First-principles data

With r2SCAN, we obtain for the (001) facet of tetragonal CrO(PO4) (P4/n, No. 85) a surface energy of 0.07 J/m2.
Calculations on the (100) facet of triclinic La16TbIr15O48 (P1, No. 1) with r2SCAN (remark: may be polar) yield a surface energy of 1.39 J/m2.
Calculations on the (10-14) facet of rhombohedral GaAlO3 (R3c, No. 161) with r2SCAN (remark: may be polar) yield a surface energy of 1.99 J/m2.
With r2SCAN, we obtain for the (11-1) facet of monoclinic Er2Pt9Ga3 (C2/c, No. 15) a surface energy of 1.62 J/m2.
Calculations on the (110) facet of tetragonal CuCd2MnS4 (I-42m, No. 121) with r2SCAN yield a surface energy of 0.50 J/m2.
With r2SCAN, we obtain for the (331) facet of cubic Sc2CoRu (Fm-3m, No. 225) a surface energy of 2.01 J/m2.
Calculations on the (100) surface of KLiGdF5 (P21/c) with r2SCAN yield a surface energy of 0.45 J/m2.
With r2SCAN, we obtain for the (110) surface of Ge2TeS3 (I-4) a surface energy of 0.53 J/m2.
Calculations on the (10-1) facet of monoclinic Ni3Al4O9 (Cm, No. 8) with r2SCAN (remark: may be polar) yield a surface energy of 1.49 J/m2.
With r2SCAN, we obtain for the (12-32) facet of rhombohedral La7Al8ThO24 (R32, No. 155) a surface energy of 1.63 J/m2.
Calculations on the (101) facet of monoclinic K2(NO2)(NO3) (P21/m, No. 11) with r2SCAN yield a surface energy of 0.18 J/m2.
With r2SCAN, we obtain for the (10-13) surface of Zr2TaWC4 (P63/mmc) a surface energy of 2.69 J/m2.